First-principles data

compound & system & functional & remark & ¹⁷O quadrupole coupling C_Q (eQV_zz/h) [MHz] \\
\hline
a-InGaZnO4 (low density, 4.75 g/cc) & O atom (bonded to 4 In; 2.57 Å from the defect) at an O vacancy holding two H (charge +2; as one H on metal and a hydroxyl; the missing O was bonded to 2 In and 1 Ga; nearest metals Ga at 1.7 Å, In at 2.0 Å, In at 2.3 Å, In at 3.6 Å and Zn at 4.6 Å) & HSE06 on r2SCAN geometries & such values missed their lab check; a learned potential made the glass & 2.83 \\